Calculations on intermetallic Lu$_{2}$ZnIn [No. 139] with PET-OMat-S (machine-learned potential) yield a highest zone-center phonon frequency of the computed cell of 157.0 1/cm. With SevenNet-l3i5 (machine-learned potential), we obtain for intermetallic EuPdZnAl$_{2}$ [No. 42] a highest zone-center phonon frequency of the computed cell of 280.6 1/cm. With rigid-ion Morse (force field), we obtain for zincite (ZnO) a highest zone-center phonon frequency of the computed cell of 658.3 1/cm. With r²SCAN, we obtain for ZnSiP$_{2}$ [No. 115] a highest zone-center phonon frequency of the computed cell of 512.1 1/cm. With r²SCAN, we obtain for Cd2Hg2S3Te [Pm] a highest zone-center phonon frequency of the computed cell of 272.3 1/cm. Calculations on Sr2OsH6 [Fm-3m] with LDA yield a highest zone-center phonon frequency of the computed cell of 1902 1/cm. Calculations on the vanadium rhenium phosphide VReP$_{2}$ [No. 164] with SevenNet-l3i5 (machine-learned potential) yield a highest zone-center phonon frequency of the computed cell of 442.9 1/cm. With r²SCAN, we obtain for NaLiH$_{2}$Se$_{2}$ [No. 1] a highest zone-center phonon frequency of the computed cell of 2373 1/cm and an enthalpy of mixing ΔH$_{mix}$ from the Cc end members LiHSe and NaHSe of -1.408 meV atom⁻¹. Calculations on Rb$_{6}$ICl$_{5}$ [No. 189] with r²SCAN yield a highest zone-center phonon frequency of the computed cell of 134.9 1/cm and an enthalpy of mixing ΔH$_{mix}$ from the P63/mmc end members RbI and RbCl of 14.96 meV atom⁻¹. With r²SCAN, we obtain for the indium aluminum gallium telluride In$_{2}$AlGaTe$_{4}$ [No. 8] a highest zone-center phonon frequency of the computed cell of 333.3 1/cm and an enthalpy of mixing ΔH$_{mix}$ from the Cm end members InAlTe$_{2}$ and InGaTe$_{2}$ of 0.987 meV atom⁻¹. With HSE, we obtain for Pb$_{6}$S$_{2}$Te$_{3}$Se [No. 8] a highest zone-center phonon frequency of the computed cell of 187.6 1/cm and an enthalpy of mixing ΔH$_{mix}$ from the P-3m1 end members Pb$_{3}$STe$_{2}$ and Pb$_{3}$SSe$_{2}$ of 5.340 meV atom⁻¹. Calculations on intermetallic Ba$_{3}$SrCa$_{4}$Sn$_{4}$ [No. 6] with HSE yield a highest zone-center phonon frequency of the computed cell of 175.3 1/cm and an enthalpy of mixing ΔH$_{mix}$ from the Pnma end members BaCaSn and SrCaSn of 2.397 meV atom⁻¹. With GGA-PBEsol, we obtain for B$_{2}$SbAs [No. 115] a highest zone-center phonon frequency of the computed cell of 699.4 1/cm and an enthalpy of mixing ΔH$_{mix}$ from the F-43m end members BAs and BSb of 61.39 meV atom⁻¹. Calculations on NaTaO3 [R3c] with r²SCAN yield a highest zone-center phonon frequency of the computed cell of 953.7 1/cm. Calculations on Hg$_{2}$SnGeAs$_{2}$P$_{2}$ [No. 5] with r²SCAN yield a highest zone-center phonon frequency of the computed cell of 336.5 1/cm and an enthalpy of mixing ΔH$_{mix}$ from the I-4 end members Hg$_{2}$SnGeP$_{4}$ and Hg$_{2}$SnGeAs$_{4}$ of 5.463 meV atom⁻¹. Calculations on Bi$_{4}$Se$_{3}$STe$_{2}$ [No. 6] with HSE06+D3(BJ) yield a highest zone-center phonon frequency of the computed cell of 228.8 1/cm and an enthalpy of mixing ΔH$_{mix}$ from the R-3m end members Bi$_{2}$Se$_{2}$Te and Bi$_{2}$S$_{2}$Te of 0.800 meV atom⁻¹. With HSE, we obtain for the aluminum nitride AlN [No. 136] a highest zone-center phonon frequency of the computed cell of 839.3 1/cm. Calculations on intermetallic NbNi$_{4}$Ga [No. 2] with PET-OMat-S (machine-learned potential) yield a highest zone-center phonon frequency of the computed cell of 285.4 1/cm. With GGA-PBEsol, we obtain for Ba$_{2}$CuO$_{2}$Cl [No. 166] a highest zone-center phonon frequency of the computed cell of 645.3 1/cm. With r²SCAN, we obtain for HfFe2Sn [Fm-3m] a highest zone-center phonon frequency of the computed cell of 263.6 1/cm. With MACE-MPA-0 (machine-learned potential), we obtain for Al6SbAs5 [Cm] a highest zone-center phonon frequency of the computed cell of 341.7 1/cm. Calculations on CaHN [No. 40] with HSE yield a highest zone-center phonon frequency of the computed cell of 3332 1/cm. With PET-OMat-S (machine-learned potential), we obtain for intermetallic AgNi$_{2}$Au$_{2}$Sn [No. 44] a highest zone-center phonon frequency of the computed cell of 266.6 1/cm. Calculations on ordered In$_{0.75}$Ga$_{0.25}$As [No. 25] with GGA-PBEsol yield a highest zone-center phonon frequency of the computed cell of 241.7 1/cm.